Computed values

Calculations on As2 Cr1 Hf1 [P-3m1, trigonal] (+2% (0001) biaxial strain) with PET-OMat-S (machine-learned potential) yield a volume of 18.8 Å³/atom.

Calculations on YCu4Ag [F-43m] with GAM yield a lowest optical phonon at the zone centre (negative if imaginary) of 114.1 cm⁻¹.

With optB86b-vdW, we obtain for Ge1 In1 S3 [C2/m, monoclinic] a mean electron effective mass of 0.30 m_e.

With DFT-HSE06, we obtain for F6 Pd1 Sr1 [Fm-3m, cubic] ((001) biaxial strain, ε∥ = +3%, ε⊥ = 0) a lowest optical phonon at the zone centre (negative if imaginary) of 34.54 cm⁻¹.

Calculations on Ba1 Cu3 Ni2 [P6/mmm, hexagonal] with DFT-r2SCAN yield a phonon-limited resistivity at 300 K of 17.5 μΩ cm.

Calculations on Ca1 Cu2 Pb2 Sc1 [P-3m1, trigonal] with MACE-MPA-0 (machine-learned potential) yield a lowest optical phonon at the zone centre (negative if imaginary) of 54.01 cm⁻¹.

Calculations on tetragonal silver indium diselenide (+1.5% (110) biaxial strain) with DFT-PBEsol yield a lowest optical phonon at the zone centre (negative if imaginary) of 28.83 cm⁻¹.

With DFT-PBEsol, we obtain for PtPdSi4 [P4/mmm] (at 10 GPa) a lowest optical phonon at the zone centre (negative if imaginary) of 83.18 cm⁻¹.

With DFT-PBEsol, we obtain for O9 Pb4 Ta2 [P63/m, hexagonal] (remark: doubtful) a mean electron effective mass of 3.82 m_e.

With OFR2, we obtain for Al1 As2 Ga2 P1 [P3m1, trigonal] a hole mass (harmonic mean over directions) of 0.174 m_e.

Calculations on As1 Cu3 Fe3 Sb2 [P-6, hexagonal] with DFT-PBEsol (remark: not the ground state; without LO-TO splitting) yield a highest zone-center phonon frequency of 260 cm-1.

Calculations on Ag1 I6 La1 Li2 [P-3m1, trigonal] with DFT-PBEsol (remark: doubtful) yield a hole mass (harmonic mean over directions) of 2.119 m_e.

Calculations on Ge1 Hf1 O8 Si2 [Cmmm, orthorhombic] with SCAN+rVV10 yield a mean electron effective mass of 0.48 m_e.

Calculations on Hg1 S1 Se2 Zn2 [P3m1, trigonal] with Stillinger-Weber (force field) yield a volume of 23.5 Å³/atom.

Calculations on Br1 C2 N2 Rb1 [C2/m, monoclinic] with DFT-PBEsol yield a mean electron effective mass of 0.90 m_e.

With DFT-HSE06, we obtain for Ba2Ga3Si [P6/mmm] a lowest optical phonon at the zone centre (negative if imaginary) of 64.53 cm⁻¹.